First-principles data

| Compound | Symmetry | Theory | Remark | Result | experimental value |
|---|---|---|---|---|---|
| Hg2ZnSTe2 | Imm2 | SevenNet-0 (machine-learned potential) | - | shear modulus (Hill average) 9.56 GPa; Young's modulus (Hill average) 26.51 GPa; Poisson's ratio (Hill average) 0.387; longitudinal speed of sound in a polycrystal 2.768 km/s; transverse speed of sound in a polycrystal 1.189 km/s; elastic Debye temperature 127.5 K | - |
| GaSb-I | - | DFT-PBEsol | doubtful: the k-mesh, or the interpolation on it, may be too coarse | shear modulus (Hill average) 27.00 GPa; Young's modulus (Hill average) 68.15 GPa; elastic constant C11 75.44 GPa; elastic constant C12 33.91 GPa; elastic constant C44 32.18 GPa; Poisson's ratio (Hill average) 0.262 | shear modulus = 34 GPa (polycrystal, 298 K), Young's modulus = 88 GPa (zincblende, isotropic polycrystal average), C11 = 88.87 GPa (single crystal, 293 K, ultrasonic), C12 = 40.23 GPa (cubic), C44 = 43.22 GPa (zinc blende, single crystal, 296 K, ultrasound), Poisson's ratio = 0.3 (sphalerite) |